DFT-PBEsol gives tin-site gallium (GaSn) in tetragonal Pt$_{6}$PdSn (space group P4/mmm) (substitution level 1/4) a DOS within ~0.4 eV of E$_{F}$ of 0.990 states/eV per atom.

DFT-r2SCAN gives Ti3CuGa3 (space group C2/m) a DOS within ~0.4 eV of E$_{F}$ of 0.666 states/eV per atom.

DFT (LDA) gives a neutral Bi vacancy in YGeBi (space group Cmcm) (30-atom cell) (remark: doubtful) a DOS within ~0.4 eV of E$_{F}$ of 0.374 states/eV per atom.

DFT-PBEsol predicts that cubic TiRuNiAl (space group F$\bar{4}$3m) has a DOS within ~0.4 eV of E$_{F}$ of 0.687 states/eV per atom.

MVS gives oxygen-site phosphorus (PO) in a sheet of OsTlOCl$_{4}$ (substitution level 1/4) a DOS within ~0.4 eV of E$_{F}$ of 0.384 states/eV per atom.

DFT-PBEsol predicts that ScZrRh6 (space group P4/mmm) has a DOS within ~0.4 eV of E$_{F}$ of 0.954 states/eV per atom.

DFT-PBEsol gives a neutral vacancy on the iridium sublattice (VIr) (site 3 of 3) in orthorhombic Ta$_{3}$Ir$_{5}$ (space group Cmmm) (32-site supercell) a DOS within ~0.4 eV of E$_{F}$ of 0.692 states/eV per atom.

DFT (LDA) predicts that zinc-site aluminum (AlZn) in hexagonal CaZnGe (space group P6$_{3}$/mmc) (substitution level 1/8) has a DOS within ~0.4 eV of E$_{F}$ of 0.318 states/eV per atom.

r²SCAN+SOC predicts that cubic Pd$_{3}$Sb$_{2}$S$_{2}$ (space group I2$_{1}$3) has a DOS within ~0.4 eV of E$_{F}$ of 0.277 states/eV per atom.

mBEEF predicts that trigonal Hf$_{3}$Zr$_{6}$Ti$_{3}$Fe$_{2}$Se$_{4}$ (space group P31m) has a DOS within ~0.4 eV of E$_{F}$ of 0.749 states/eV per atom.

DFT-r2SCAN gives a neutral vacancy on the titanium sublattice (VTi) (11-fold site) in trigonal Ti$_{6}$CoSe$_{2}$ (space group P31m) (27-site supercell) a DOS within ~0.4 eV of E$_{F}$ of 0.815 states/eV per atom.

DFT-PBEsol gives a neutral oxygen interstitial defect (O$_{i}$) in rhombohedral Zr$_{2}$Ti$_{3}$C$_{5}$ (space group R$\bar{3}$m) (40-site supercell) a DOS within ~0.4 eV of E$_{F}$ of 0.178 states/eV per atom.

DFT-r2SCAN predicts that a neutral In vacancy in PdCu2In (space group P4/mmm) (32-atom cell) has a DOS within ~0.4 eV of E$_{F}$ of 0.321 states/eV per atom.

DFT-r2SCAN gives orthorhombic Pd$_{3}$Ag$_{4}$ (space group Immm) a DOS within ~0.4 eV of E$_{F}$ of 0.384 states/eV per atom.

DFT-PBEsol gives orthorhombic Pd$_{5}$Pt$_{7}$Al$_{4}$ (space group Amm2) a DOS within ~0.4 eV of E$_{F}$ of 0.575 states/eV per atom and an excess enthalpy over a mechanical mixture of P4/mbm Pt$_{3}$Al and P4/mbm Pd$_{3}$Al of -7.492 meV/atom.

HSE03 gives Cu substituting for Al in B20 PtAl (space group P213) (1 in 16) a DOS within ~0.4 eV of E$_{F}$ of 0.277 states/eV per atom.